hydrogen–aluminum neutral-atom pair in isolation, lowest state found, E$_{int}$/V$_{nn}$, with V$_{nn}$ the nuclear repulsion energy / scalar-relativistic r2SCAN (remark: not checked against measurements) / ratio of the interatomic potential to the unscreened nuclear Coulomb repulsion at 0.25 Å: 0.289 / ratio of the interatomic potential to the unscreened nuclear Coulomb repulsion at 0.3 Å: 0.239 / ratio of the interatomic potential to the unscreened nuclear Coulomb repulsion at 0.35 Å: 0.203 / ratio of the interatomic potential to the unscreened nuclear Coulomb repulsion at 0.4 Å: 0.176 / ratio of the interatomic potential to the unscreened nuclear Coulomb repulsion at 0.45 Å: 0.155 / ratio of the interatomic potential to the unscreened nuclear Coulomb repulsion at 0.5 Å: 0.137
yttrium–molybdenum neutral-atom pair in isolation, lowest state found, E$_{int}$/V$_{nn}$, with V$_{nn}$ the nuclear repulsion energy / scalar-relativistic r2SCAN (remark: not checked against measurements) / ratio of the interatomic potential to the unscreened nuclear Coulomb repulsion at 1.3 Å: 0.00254 / ratio of the interatomic potential to the unscreened nuclear Coulomb repulsion at 1.4 Å: 0.00165 / ratio of the interatomic potential to the unscreened nuclear Coulomb repulsion at 1.5 Å: 0.00103 / ratio of the interatomic potential to the unscreened nuclear Coulomb repulsion at 1.6 Å: 0.000603 / ratio of the interatomic potential to the unscreened nuclear Coulomb repulsion at 1.8 Å: 0.000140 / ratio of the interatomic potential to the unscreened nuclear Coulomb repulsion at 2 Å: -6.4e-05
an isolated pair of neutral Si and Cs atoms, lowest electronic state found, the interaction energy over the bare nuclei's repulsion / scalar-relativistic r2SCAN (remark: not checked against measurements) / ratio of the interatomic potential to the unscreened nuclear Coulomb repulsion at 1.2 Å: 0.00814 / ratio of the interatomic potential to the unscreened nuclear Coulomb repulsion at 1.3 Å: 0.00618 / ratio of the interatomic potential to the unscreened nuclear Coulomb repulsion at 1.4 Å: 0.00462 / ratio of the interatomic potential to the unscreened nuclear Coulomb repulsion at 1.5 Å: 0.00340 / ratio of the interatomic potential to the unscreened nuclear Coulomb repulsion at 1.6 Å: 0.00247 / ratio of the interatomic potential to the unscreened nuclear Coulomb repulsion at 1.8 Å: 0.00125
rhodium–lead neutral-atom pair in isolation, lowest state found, E$_{int}$/V$_{nn}$, with V$_{nn}$ the nuclear repulsion energy / scalar-relativistic r2SCAN (remark: not checked against measurements) / ratio of the interatomic potential to the unscreened nuclear Coulomb repulsion at 0.4 Å: 0.0620 / ratio of the interatomic potential to the unscreened nuclear Coulomb repulsion at 0.45 Å: 0.0487 / ratio of the interatomic potential to the unscreened nuclear Coulomb repulsion at 0.5 Å: 0.0390 / ratio of the interatomic potential to the unscreened nuclear Coulomb repulsion at 0.6 Å: 0.0261 / ratio of the interatomic potential to the unscreened nuclear Coulomb repulsion at 0.7 Å: 0.0176 / ratio of the interatomic potential to the unscreened nuclear Coulomb repulsion at 0.8 Å: 0.0119
an isolated pair of neutral Ge and Pt atoms, lowest electronic state found, the interaction energy over the bare nuclei's repulsion / scalar-relativistic r2SCAN (remark: not checked against measurements) / ratio of the interatomic potential to the unscreened nuclear Coulomb repulsion at 0.35 Å: 0.0837 / ratio of the interatomic potential to the unscreened nuclear Coulomb repulsion at 0.4 Å: 0.0655 / ratio of the interatomic potential to the unscreened nuclear Coulomb repulsion at 0.45 Å: 0.0520 / ratio of the interatomic potential to the unscreened nuclear Coulomb repulsion at 0.5 Å: 0.0414 / ratio of the interatomic potential to the unscreened nuclear Coulomb repulsion at 0.6 Å: 0.0260 / ratio of the interatomic potential to the unscreened nuclear Coulomb repulsion at 0.7 Å: 0.0168
an isolated pair of neutral Ne and Ta atoms, lowest electronic state found, the interaction energy over the bare nuclei's repulsion / scalar-relativistic r2SCAN (remark: not checked against measurements; lacks spin-orbit coupling, which matters here) / ratio of the interatomic potential to the unscreened nuclear Coulomb repulsion at 2.4 Å: 6.25e-05 / ratio of the interatomic potential to the unscreened nuclear Coulomb repulsion at 2.6 Å: 3.96e-05 / ratio of the interatomic potential to the unscreened nuclear Coulomb repulsion at 2.8 Å: 2.5e-05 / ratio of the interatomic potential to the unscreened nuclear Coulomb repulsion at 3 Å: 1.53e-05
tin–iodine neutral-atom pair in isolation, lowest state found, E$_{int}$/V$_{nn}$, with V$_{nn}$ the nuclear repulsion energy / scalar-relativistic r2SCAN (remark: not checked against measurements) / ratio of the interatomic potential to the unscreened nuclear Coulomb repulsion at 0.35 Å: 0.0883 / ratio of the interatomic potential to the unscreened nuclear Coulomb repulsion at 0.4 Å: 0.0706 / ratio of the interatomic potential to the unscreened nuclear Coulomb repulsion at 0.45 Å: 0.0576 / ratio of the interatomic potential to the unscreened nuclear Coulomb repulsion at 0.5 Å: 0.0474 / ratio of the interatomic potential to the unscreened nuclear Coulomb repulsion at 0.6 Å: 0.0322 / ratio of the interatomic potential to the unscreened nuclear Coulomb repulsion at 0.7 Å: 0.0221
sodium–antimony neutral-atom pair in isolation, lowest state found, E$_{int}$/V$_{nn}$, with V$_{nn}$ the nuclear repulsion energy / scalar-relativistic r2SCAN (remark: not checked against measurements) / ratio of the interatomic potential to the unscreened nuclear Coulomb repulsion at 1.1 Å: 0.00856 / ratio of the interatomic potential to the unscreened nuclear Coulomb repulsion at 1.2 Å: 0.00614 / ratio of the interatomic potential to the unscreened nuclear Coulomb repulsion at 1.3 Å: 0.00449 / ratio of the interatomic potential to the unscreened nuclear Coulomb repulsion at 1.4 Å: 0.00336 / ratio of the interatomic potential to the unscreened nuclear Coulomb repulsion at 1.5 Å: 0.00255 / ratio of the interatomic potential to the unscreened nuclear Coulomb repulsion at 1.6 Å: 0.00196
silver–iridium neutral-atom pair in isolation, lowest state found, E$_{int}$/V$_{nn}$, with V$_{nn}$ the nuclear repulsion energy / scalar-relativistic r2SCAN (remark: not checked against measurements) / ratio of the interatomic potential to the unscreened nuclear Coulomb repulsion at 0.4 Å: 0.0619 / ratio of the interatomic potential to the unscreened nuclear Coulomb repulsion at 0.45 Å: 0.0482 / ratio of the interatomic potential to the unscreened nuclear Coulomb repulsion at 0.5 Å: 0.0382 / ratio of the interatomic potential to the unscreened nuclear Coulomb repulsion at 0.6 Å: 0.0250 / ratio of the interatomic potential to the unscreened nuclear Coulomb repulsion at 0.7 Å: 0.0167 / ratio of the interatomic potential to the unscreened nuclear Coulomb repulsion at 0.8 Å: 0.0111
argon–germanium neutral-atom pair in isolation, lowest state found, E$_{int}$/V$_{nn}$, with V$_{nn}$ the nuclear repulsion energy / scalar-relativistic r2SCAN (remark: not checked against measurements) / ratio of the interatomic potential to the unscreened nuclear Coulomb repulsion at 0.2 Å: 0.259 / ratio of the interatomic potential to the unscreened nuclear Coulomb repulsion at 0.25 Å: 0.198 / ratio of the interatomic potential to the unscreened nuclear Coulomb repulsion at 0.3 Å: 0.154 / ratio of the interatomic potential to the unscreened nuclear Coulomb repulsion at 0.35 Å: 0.122 / ratio of the interatomic potential to the unscreened nuclear Coulomb repulsion at 0.4 Å: 0.0995 / ratio of the interatomic potential to the unscreened nuclear Coulomb repulsion at 0.45 Å: 0.0825
oxygen–cesium neutral-atom pair in isolation, lowest state found, E$_{int}$/V$_{nn}$, with V$_{nn}$ the nuclear repulsion energy / scalar-relativistic r2SCAN (remark: not checked against measurements) / ratio of the interatomic potential to the unscreened nuclear Coulomb repulsion at 1.1 Å: 0.00718 / ratio of the interatomic potential to the unscreened nuclear Coulomb repulsion at 1.2 Å: 0.00446 / ratio of the interatomic potential to the unscreened nuclear Coulomb repulsion at 1.3 Å: 0.00263 / ratio of the interatomic potential to the unscreened nuclear Coulomb repulsion at 1.4 Å: 0.00142 / ratio of the interatomic potential to the unscreened nuclear Coulomb repulsion at 1.5 Å: 0.000615 / ratio of the interatomic potential to the unscreened nuclear Coulomb repulsion at 1.6 Å: 7.16e-05
sodium–arsenic neutral-atom pair in isolation, lowest state found, E$_{int}$/V$_{nn}$, with V$_{nn}$ the nuclear repulsion energy / scalar-relativistic r2SCAN (remark: not checked against measurements) / ratio of the interatomic potential to the unscreened nuclear Coulomb repulsion at 0.2 Å: 0.266 / ratio of the interatomic potential to the unscreened nuclear Coulomb repulsion at 0.25 Å: 0.211 / ratio of the interatomic potential to the unscreened nuclear Coulomb repulsion at 0.3 Å: 0.166 / ratio of the interatomic potential to the unscreened nuclear Coulomb repulsion at 0.35 Å: 0.132 / ratio of the interatomic potential to the unscreened nuclear Coulomb repulsion at 0.4 Å: 0.105 / ratio of the interatomic potential to the unscreened nuclear Coulomb repulsion at 0.45 Å: 0.0852
chlorine–nickel neutral-atom pair in isolation, lowest state found, E$_{int}$/V$_{nn}$, with V$_{nn}$ the nuclear repulsion energy / scalar-relativistic r2SCAN (remark: not checked against measurements) / ratio of the interatomic potential to the unscreened nuclear Coulomb repulsion at 0.2 Å: 0.263 / ratio of the interatomic potential to the unscreened nuclear Coulomb repulsion at 0.25 Å: 0.206 / ratio of the interatomic potential to the unscreened nuclear Coulomb repulsion at 0.3 Å: 0.160 / ratio of the interatomic potential to the unscreened nuclear Coulomb repulsion at 0.35 Å: 0.125 / ratio of the interatomic potential to the unscreened nuclear Coulomb repulsion at 0.4 Å: 0.0993 / ratio of the interatomic potential to the unscreened nuclear Coulomb repulsion at 0.45 Å: 0.0804
phosphorus–lutetium neutral-atom pair in isolation, lowest state found, E$_{int}$/V$_{nn}$, with V$_{nn}$ the nuclear repulsion energy / scalar-relativistic r2SCAN (remark: not checked against measurements) / ratio of the interatomic potential to the unscreened nuclear Coulomb repulsion at 0.6 Å: 0.0320 / ratio of the interatomic potential to the unscreened nuclear Coulomb repulsion at 0.7 Å: 0.0219 / ratio of the interatomic potential to the unscreened nuclear Coulomb repulsion at 0.8 Å: 0.0155 / ratio of the interatomic potential to the unscreened nuclear Coulomb repulsion at 0.9 Å: 0.0110 / ratio of the interatomic potential to the unscreened nuclear Coulomb repulsion at 1 Å: 0.00774 / ratio of the interatomic potential to the unscreened nuclear Coulomb repulsion at 1.1 Å: 0.00538
an isolated pair of neutral In and I atoms, lowest electronic state found, the interaction energy over the bare nuclei's repulsion / scalar-relativistic r2SCAN (remark: not checked against measurements) / ratio of the interatomic potential to the unscreened nuclear Coulomb repulsion at 2.4 Å: -0.000190
an isolated pair of neutral He and La atoms, lowest electronic state found, the interaction energy over the bare nuclei's repulsion / scalar-relativistic r2SCAN (remark: not checked against measurements; r2SCAN's free La atom has a configuration that isn't the lowest in CCSD(T)) / ratio of the interatomic potential to the unscreened nuclear Coulomb repulsion at 1.2 Å: 0.0102 / ratio of the interatomic potential to the unscreened nuclear Coulomb repulsion at 1.3 Å: 0.00771 / ratio of the interatomic potential to the unscreened nuclear Coulomb repulsion at 1.4 Å: 0.00577 / ratio of the interatomic potential to the unscreened nuclear Coulomb repulsion at 1.5 Å: 0.00426 / ratio of the interatomic potential to the unscreened nuclear Coulomb repulsion at 1.6 Å: 0.00310 / ratio of the interatomic potential to the unscreened nuclear Coulomb repulsion at 1.8 Å: 0.00159